First-principles data

Formula	System	Theory	Remark	Result
amorphous SiO2 between W(110) electrodes with 1.8 more O per nm²	Si atom (bonded to 3 O at 1.61 to 1.69 Å and 1 Si at 2.39 Å; 2.6 Å into the amorphous SiO2 from the electrode's outer plane) in a stack	r²SCAN	one small model of the interface; the stack has a lower, rebuilt form	ground-state Bader charge of Si 2.17 e; occupancy gain of the atom carrying the core hole (states within about ±1 eV of EF) 0.07
gas-phase reaction Rh(Me-amd)(C2H4)2 → Rh(C2H4)2 + Me-amd	Me-amd: N,N'-dimethylacetamidinato	a collision-limit estimate on CCSD(T)//PBE0-D3(BJ)	not checked against measurements; the program warned about an electronic state	upper-bound log10 k(p→∞) at 200 °C, with k in s⁻¹ -20.2; upper-bound log10 k(p→∞) at 300 °C, with k in s⁻¹ -13.3; upper-bound log10 k(p→∞) at 400 °C, with k in s⁻¹ -8.4
wurtzite GaN alloyed with Sc at 33.3% of the cation sites	no applied stress, one quasirandom Ga32Sc16N48 supercell, single-domain homogeneous reversal by way of the h-BN-type structure	GGA-PBEsol	-	Psp (half the switching charge along c) 116.8 μC/cm2
rutile-type TiO2 with 2 substitutional Y on the Ti sublattice and 1 vacancy on the O sublattice per 8-formula-unit cell	film orientation: (001), biaxial strain: +2%, configuration: lowest-energy found, space group: Imm2, axes: ideal rutile (a ≤ b)	r²SCAN+rVV10	not checked against measurements; undoped rutile TiO2 comes out much too soft; includes local shifts around the defects	mean Ti polar displacement along the a axis 0.081 Å; avg. Ti polar shift ∥ b 0.081 Å; polar displacement parallel to c averaged over titanium sites 0.000 Å; ionic polarization P_ion (nominal charges) 8.5 μC/cm2